First-principles data

We ran r2SCAN+U on the (001) surface of HgCrO4 (P21/c) and found that its E_ad of H2O on a metal(loid) cation is -0.73 eV, its E_ad of NH3 on a metal(loid) cation is -1.05 eV and its relative energy of adsorption ΔE_ad(H2O) − ΔE_ad(NH3) at a surface metal or metalloid ion is 0.32 eV. When orthorhombic Zn3SbTe2 (#44) is calculated with r2SCAN+rVV10, the shear modulus is 18 GPa and the elastic modulus (E) is 47 GPa.